{"compound": "bare Ru(0001)", "system": "surface Ru atom (bonded to 9 Ru, and to 2 C of the adsorbate; 0.1 Å above the adsorbate-free surface's top heavy atom; one of 3 alike) beside intact adsorbed benzaldehyde, coverage 0.99 per nm²", "method": "RPBE ΔSCF on r²SCAN+rVV10 geometries", "remark": "its lab check passed, but had no case like this", "Fermi-referenced Ru 3d5/2 XPS binding energy calibrated to a single measured peak [eV]": 279.71, "Ru 3d5/2 binding energy shift relative to the substrate peak [eV]": -0.29}
{"compound": "amorphous HfO2 with 6.7 OH per nm²", "system": "reaction O-H* + O-Hf(NEtMe)3* → (O)2Hf(NEtMe)2* + HNEtMe (later ligand exchange; following O-H* + Hf(NEtMe)4 → O-Hf(NEtMe)3* + HNEtMe; the grafted Hf is bonded to two O and one OH of the surface), 1.19 nm² cell", "method": "r²SCAN+rVV10", "remark": "not checked against measurements; one patch of a glass that a learned potential made; other bonds change too", "energy change of reaction, final state = separated products [eV]": 1.01, "desorption energy of the gaseous product [eV]": 1.16}
{"compound": "OH-terminated amorphous Al₂O₃ (7.2 OH nm⁻²)", "system": "C atom (in C3H7Cl2Si; bonded to 2 H, C and Si) of reacted Si(nPr)Cl3 (split into C3H7Cl2Si (on O) and Cl (with no bond to the surface)), at a coverage of 0.90/nm²", "method": "r²SCAN ΔSCF on r²SCAN+rVV10 geometries", "remark": "not checked against measurements; one small patch, and a learned potential made the glass; the surface is metastable, as it has a lower form; other products may be lower", "core-level C 1s binding-energy shift (relative to C bonded to 2 H, C and Si in gaseous Si(nPr)Cl3) [eV]": -0.97, "initial-state part of the C 1s shift (relative to C bonded to 2 H, C and Si in gaseous Si(nPr)Cl3) [eV]": -0.31, "final-state (screening) part of the C 1s shift (relative to C bonded to 2 H, C and Si in gaseous Si(nPr)Cl3) [eV]": -0.66}
{"compound": "decomposition SiCl₂I₂* → SiClI₂* + Cl* over Si-terminated IrSi(011), indexed with b < a < c", "method": "r²SCAN+rVV10//rev-vdW-DF2", "remark": "not checked against measurements", "reaction energy with each species adsorbed separately [eV]": -2.05}
{"compound": "Si₂ adsorbate on NiSi₂(111), Si-terminated", "method": "rev-vdW-DF2", "remark": "an adsorbate's atoms are at most weakly bonded to each other; some starts fell apart, so it may be short-lived", "net atoms-in-molecules (AIM) charge of the adsorbate [e]": 0.41, "work-function difference between the surface with and without the adsorbate, one adsorbate per 1.15 nm² [eV]": 0.05, "highest harmonic vibrational frequency of the adsorbate [1/cm]": 293}
{"compound": "bare (110) face of copper", "system": "reaction Hf(NMe2)4 → Hf(NMe2)3* + NMe2* (Hf(NMe2)4 = tetrakis(dimethylamido)hafnium) at a full inhibitor layer of butanethiol (bound by BuSH → C4H9S* + ½ H2; 5.6 per nm²), surface cell area 1.08 nm², p = 10 Pa", "method": "transition-state theory on rev-vdW-DF2//r²SCAN+rVV10", "remark": "not checked against measurements; a surface atom is drawn up, over an unknown barrier; from a constrained structure, not a true saddle; the final products' energy is unknown; the inhibitors move aside, over an unknown barrier; with estimated vibrations", "log10 of the site-normalised net rate (s⁻¹) at 150 °C, parallel reactions not considered": -52.1, "log10 of the site-normalised net rate (s⁻¹) at 250 °C, parallel reactions not considered": -43.2, "log10 of the site-normalised net rate (s⁻¹) at 350 °C, parallel reactions not considered": -37.1}
{"compound": "amorphous SiO₂ surface with an OH density of 4.1 nm⁻²", "system": "Mo(CO)6 adsorbed on a full inhibitor layer of butylphosphonic acid (bound by BuPO3H2 + OH* → PC4H10O3* + H2O; 3.4 per nm²), A = 1.45 nm² per cell", "method": "optB88-vdW//r²SCAN+rVV10", "remark": "not checked against measurements; one patch of a glass that a learned potential made; the slab has a lower form", "molecular adsorption energy (negative if bound) [eV]": -1.02}
{"compound": "vacuum-separated HfO₂ (001) slab containing 6 cation planes and constructed from the non-centrosymmetric orthorhombic structure (space group Pca2_1)", "system": "polarization along c, 1×2 surface cell, positive and negative polar surfaces bearing 2 OH⁻ and 2 H⁺ respectively, In-doped (2 on Hf sites, with 1 O vacancy, per 52 Å² cell), dopants in the surface cation layer on the positive side", "method": "r²SCAN+rVV10", "remark": "this method missed its lab check; includes a lasting rearrangement of the host", "segregation energy from the film's middle (negative if favorable) [eV per In]": -0.184}
{"compound": "amorphous In-Ga-Zn oxide (In:Ga:Zn = 2:1:1)", "system": "O atom (bonded to 3 In at 2.06 to 2.11 Å), defect-free, quenched sample 7", "method": "r²SCAN", "remark": "such values missed their lab check; a learned potential made the glass", "¹⁷O NMR quadrupolar coupling parameter C_Q [MHz]": 5.60, "EFG asymmetry parameter η": 0.40}
{"compound": "m-phase HfO₂ (P21/c) with a silicon content of 3.12% of all cations", "system": "unstressed, disorder represented by a single Hf₃₁SiO₆₄ quasirandom cell", "method": "r²SCAN+rVV10", "remark": "not checked against measurements", "ε∞ (mean)": 4.54}
{"compound": "gaseous TiCl2Br", "system": "name: bromodichlorotitanium", "method": "binary-encounter-Bethe (BEB) theory on Hartree-Fock orbitals with an ωB97M-V threshold", "remark": "not checked against measurements; its ionization threshold is unsure; Hartree-Fock's electronic state may differ from DFT's", "total electron-impact ionization cross section at the peak [Å²]": 13.2, "electron energy E_max at peak ionization cross section [eV]": 68}
{"compound": "cleavage of adsorbed cyclo[CH(SiCl)CHCHCHCH] into adsorbed cyclopentadienyl and adsorbed SiCl on the Si-terminated CoSi₂(111) surface", "method": "rev-vdW-DF2", "remark": "this method missed its lab check", "transition-state energy relative to the adsorbed reactant [eV]": 0.89}
{"compound": "cubic boron nitride", "system": "S on the N site", "method": "r²SCAN with HSE06 band edges + a hydrogenic model with r²SCAN's band mass", "remark": "the host's gap may be too narrow; this method missed its lab check", "charge-state transition level (+1/0) referenced to the VBM [eV]": 5.68, "donor ionization energy (+1/0) [eV]": 0.11, "lab value": "BN (cubic, F-43m): defect level below the conduction band 0.32 eV (single crystal, for S, donor, activation energy)"}
{"compound": "adsorbed CH₃C(CH₂)CH₃ on Ir(111)", "method": "optB88-vdW//rev-vdW-DF2", "remark": "the same calculation in rev-vdW-DF2 missed its lab check", "Ead (negative = bound) [eV]": -1.28, "E_f (vs. CH₄(g), H₂(g)) [eV]": 1.98}
{"compound": "iron–cadmium neutral-atom pair in isolation", "system": "lowest-lying state found, unrestricted orbitals", "method": "scalar-relativistic r²SCAN", "number of unpaired electrons (nα − nβ) at r = 1.6 Å": 4, "number of unpaired electrons (nα − nβ) at r = 1.8 Å": 4, "number of unpaired electrons (nα − nβ) at r = 2 Å": 4, "number of unpaired electrons (nα − nβ) at r = 2.2 Å": 4, "number of unpaired electrons (nα − nβ) at r = 2.4 Å": 4, "number of unpaired electrons (nα − nβ) at r = 2.6 Å": 4}
{"compound": "bimolecular oxidative-addition reaction between Rh(CH₂CHCH₂)(CO)(g) and NH₃(g) producing RhH(CH₂CHCH₂)(NH₂)(CO)(g)", "method": "ωB97X-D3(BJ)", "Hirshfeld atomic charge on rhodium in reactant 1 [e]": 0.19, "length of the reacting N–H bond in the second reactant [angstrom]": 1.01, "Mayer bond order of the second reactant's reacting nitrogen–hydrogen bond": 1.00, "N Hirshfeld charge (reactant 2) [e]": -0.33}
{"compound": "Ce:HfO₂ (monoclinic P21/c, 12.5% cation substitution, dopants clustered on adjacent sites)", "system": "Hf₂₈Ce₄O₆₄ cell at its equilibrium lattice parameters", "method": "PBEsol", "remark": "not checked against measurements", "ε∞ (mean)": 5.26}
{"compound": "the reaction TiI4* + H* → TiI3* + HI* on N/Ti-terminated TiN(100)", "method": "optB88-vdW//rev-vdW-DF2", "remark": "the same calculation in rev-vdW-DF2 missed its lab check; an adsorbed state has a lower form, perhaps behind a barrier; a lower path, on which other bonds change too, may exist; DFT didn't follow the whole path", "activation energy relative to the separately adsorbed reactants [eV]": 0.42}
{"compound": "amorphous indium gallium zinc oxide with an atomic ratio of In:Ga:Zn = 1:3:2", "system": "O atom (bonded to 2 Ga and 2 Zn at 1.95 to 2.05 Å), pristine, quenched model 1", "method": "LAK on r²SCAN geometries", "remark": "such values missed their lab check; a learned potential made the glass", "¹⁷O NMR quadrupolar coupling parameter C_Q [MHz]": -2.15}
{"compound": "cubic molybdenum", "space_group": "Im3̄m, cubic", "system": "free-standing (110) slab, 2.9 nm thick,, 13 monolayers", "method": "PBEsol + non-self-consistent spin-orbit coupling on rescaled r²SCAN geometries", "Fermi-level DOS per atom [states/(eV atom)]": 0.662}
{"compound": "CHCHCHCC* → CHCHCH* + C2* on Al-terminated RuAl(100)", "method": "harmonic transition-state theory on rev-vdW-DF2", "remark": "this method missed its lab check on barriers; the barrier may be too low, as DFT didn't follow the whole path", "base-10 logarithm of the forward reaction rate constant in s⁻¹ at 200 °C": 1.8, "base-10 logarithm of the forward reaction rate constant in s⁻¹ at 300 °C": 3.8, "base-10 logarithm of the forward reaction rate constant in s⁻¹ at 400 °C": 5.3, "log10 of the reverse rate constant in s⁻¹ at 300 °C, per site at unit coverages": 5.2}
{"compound": "pristine, atomically flat bcc W(100)", "system": "slab cell with in-plane area A = 161 Å^2", "method": "r²SCAN", "remark": "the bare face reconstructs in this cell", "first interlayer spacing relaxation (negative if contracted) [%]": -7.0}
{"compound": "tetragonal tungsten disilicide", "space_group": "I4/mmm, tetragonal", "system": "vacancy-assisted Ti migration, replacing tungsten, with a tungsten-site vacancy as its partner", "method": "optB86b-vdW on r²SCAN geometries", "remark": "the same calculation in r2SCAN missed its lab check; may not be converged with the cell's size; an upper bound", "Q at fixed vacancy concentration [eV]": 6.40}
{"compound": "the gas-phase reaction GeCl3(NHMe) → GeHCl3 + HN=CH2", "method": "PBE0-D3(BJ)", "modulus of the imaginary harmonic frequency of the transition structure [1/cm]": 800, "length of the C-H bond being cleaved at the first-order saddle point [angstrom]": 1.839, "length of the Ge-N bond being cleaved at the first-order saddle point [angstrom]": 1.951, "transition-state Ge-H bond length (bond being formed) [angstrom]": 1.693}
{"compound": "HfO₂:Yb (Pca2₁, 18.8% cation-site substitution, 4.69% of O sites vacant for charge balance)", "system": "stress-free, single Hf₂₆Yb₆O₆₁ special quasirandom structure, collective polarization reversal through the nonpolar tetragonal intermediate", "method": "HSE06 on r²SCAN+rVV10 geometries", "remark": "not checked against measurements; the polar phase is strongly distorted; a more distorted form of the stress-free polar phase is lower; the tetragonal structure is distorted; the reversed state isn't stable", "barrier to the t-phase [meV per formula unit]": 21.0}
{"compound": "gas-phase silylation Ni(CH2CHCH2)Cp + SiH4 → Ni(CH2CHCH2)(SiH3) + CpH", "method": "PW6B95-D3(BJ)//ωB97X-D3(BJ)", "remark": "not checked against measurements; the saddle lies below the separated products; part of the path wasn't followed, so the barrier may be higher", "Δ‡H at 298 K (singlet PES, referenced to separated reactants) [kJ mol⁻¹]": 112.7}
{"compound": "free-standing (100) film of 8 cation layers cut from body-centred tetragonal (P42/mnm) AlN", "system": "indexed with a = 5.3 Å, b = 5.3 Å, c = 3.1 Å, no adsorbates", "method": "r²SCAN+rVV10", "remark": "this method missed its lab check", "interlayer relaxation between cation layers 1 and 2 relative to the bulk (numbered from the surface, averaged over both faces) [%]": -5.3, "interlayer relaxation between cation layers 2 and 3 relative to the bulk (numbered from the surface, averaged over both faces) [%]": -1.1, "interlayer relaxation between cation layers 3 and 4 relative to the bulk (numbered from the surface, averaged over both faces) [%]": -0.3, "interlayer relaxation between cation layers 4 and 5 relative to the bulk (numbered from the surface, averaged over both faces) [%]": -0.1}
{"compound": "Al", "space_group": "Fm-3m", "system": "in tension along [221], other stresses relaxed", "method": "PBEsol", "remark": "not checked against measurements", "nominal tensile strain at the stress maximum [%]": 12.5}
{"compound": "H-terminated Si₀.₅Ge₀.₅(100)-(2×1) surface with one H per dimer atom", "system": "etch step (*Ge)2Ge(OH)2 + H2O(g) + H2O(g) → (*Ge)Ge(OH)3 + *GeH + H2O(g) (H2O breaking the Ge-Ge back bond, with a second H2O as the proton's relay; once the site has reacted with 1 H2O), surface area of 1.22 nm² per cell", "method": "r²SCAN+rVV10", "remark": "one random arrangement of the alloy", "change in zero-point energy from the adsorbed state to the transition state [eV]": -0.17, "ΔZPE‡ (separated reactants → TS) [eV]": 0.04, "ZPE correction to the coadsorption energy of the two reactant molecules before reaction [eV]": 0.21, "difference in zero-point vibrational energy between the separated products and the separated reactants [eV]": 0.00}
{"compound": "Ag(111) + 0.9 Cl nm⁻² (terrace)", "system": "etch step *Ag + *Cl → AgCl(g) (the Ag is an adatom, and takes Cl from the terrace), surface area of 1.15 nm² per cell", "method": "r²SCAN+rVV10", "remark": "the saddle may be that of another motion", "Bader charge of the reacting Cl atom in the activated complex [e]": -0.59}
{"compound": "amorphous indium gallium zinc oxide with an atomic ratio of In:Ga:Zn = 3:1:2", "system": "Ga atom (bonded to 4 O; 3.48 Å from the defect) at an O vacancy holding two H (charge +2; as one H on metal and a hydroxyl; the missing O was bonded to 1 In, 1 Ga and 2 Zn; nearest metals Zn at 1.7 Å, Ga at 2.0 Å, Zn at 2.1 Å, In at 3.0 Å and Ga at 3.4 Å)", "method": "LAK on r²SCAN geometries", "remark": "such values missed their lab check; a learned potential made the glass; includes a lasting rearrangement of the glass", "⁷¹Ga NMR quadrupolar coupling parameter C_Q [MHz]": 23.1}
{"compound": "the reaction Si3H8* + F* → SiH3SiH2SiH2* + HF* on Si-terminated MnP-type RhSi(011) (axes b < a < c)", "method": "r²SCAN+rVV10//rev-vdW-DF2", "remark": "not checked against measurements", "reaction energy with each species adsorbed separately [eV]": 0.52}